Within HSE06, a vacancy–vacancy defect pair (VO–VZn) in wurtzite zinc oxide (charge +1, spin 1/2, about C1 symmetry, nucleus: Zn with 4 O at 1.93 to 1.99 Å, 1.99 Å from the atom with the most spin) (remark: the isotropic part lacks core polarization) is found to have a ⁶⁷Zn A-tensor principal value closest to zero of -17.9 MHz, an intermediate-magnitude principal value of the ⁶⁷Zn hyperfine tensor of -18.8 MHz and a zinc-67 hyperfine interaction along the principal axis of strongest coupling of -24.2 MHz. Within HSE06, a carbon–zinc defect pair (CSi–ZnSi) in diamond cubic silicon (#227) (charge -1, spin 1/2, about Cs symmetry, nucleus: Zn with 1 C at 2.12 Å and 3 Si at 2.42 to 2.53 Å, part of the defect, 2.51 Å from the atom with the most spin) (remark: the isotropic part lacks core polarization) is found to have a ⁶⁷Zn A-tensor principal value closest to zero of -0.25 MHz, an intermediate-magnitude principal value of the ⁶⁷Zn hyperfine tensor of -25.3 MHz and a zinc-67 hyperfine interaction along the principal axis of strongest coupling of -28.9 MHz. Zn on Ga's site next to Zn on Ga's site in InGaZnO4 (P2/m) (Ga and Zn ordered in rows, charge +1, spin 3/2, about Cs symmetry, nucleus: Zn with 5 O at 1.96 to 2.07 Å, part of the defect, 2.0 Å from the atom with the most spin) was studied in HSE06 (remark: the isotropic part lacks core polarization), where its ⁶⁷Zn A-tensor principal value closest to zero equals -12.4 MHz, its intermediate-magnitude principal value of the ⁶⁷Zn hyperfine tensor equals -12.9 MHz and its zinc-67 hyperfine interaction along the principal axis of strongest coupling equals -13.3 MHz.